Computed values

When ordered In0.75Ga0.25As (space group Amm2) is calculated with PBEsol, the elastic Debye temperature is 198.4 K.

When Pt12Co2Ni (space group I4/m) is calculated with SevenNet-l3i5 (machine-learned potential), the elastic Debye temperature is 274.2 K.

We ran PET-OMat-S (machine-learned potential) on CoIrCu4In6 (space group C2/m) and found that its elastic Debye temperature is 159.7 K.

We ran PBEsol on Ca2SnTe3 (space group Immm) and found that its elastic Debye temperature is 228.1 K.

We ran PBEsol on RbScO2 (space group I-42d) and found that its elastic Debye temperature is 284.5 K.

We ran optB88-vdW on Hf2CN4 (space group P-3m1) and found that its elastic Debye temperature is 292.1 K.

When La3AuS6 (space group P-1) is calculated with PBEsol, the elastic Debye temperature is 209.6 K.

We ran PBEsol on Ta2Ti3C5 (space group Immm) and found that its elastic Debye temperature is 741.2 K.

When BaZn2Al5 (space group Immm) is calculated with PBEsol, the elastic Debye temperature is 381.4 K.

We ran PBEsol on Nb2MoGe2 (space group P4/mbm) and found that its elastic Debye temperature is 451.6 K.

When Nb6Mn5Ru (space group Immm) is calculated with r2SCAN, the elastic Debye temperature is 466.2 K.

We ran r2SCAN on Pt4Ag (space group C2/m) and found that its elastic Debye temperature is 235.6 K.

We ran PBEsol on Ti13Ni2 (space group P-1) and found that its elastic Debye temperature is 364.9 K.

When RhCu2In (space group I-4m2) is calculated with PBEsol, the elastic Debye temperature is 301.9 K.

We ran r2SCAN on LiAgHgBr4 (space group I-4) and found that its elastic Debye temperature is 97.21 K.

We ran PBEsol on LaRu2AlO6 (space group Pmn21) and found that its elastic Debye temperature is 478.1 K.